PBEsol gives CdMnTe2 (space group No. 156) (remark: not the ground state) a V/N of 32.3 Å^3/atom.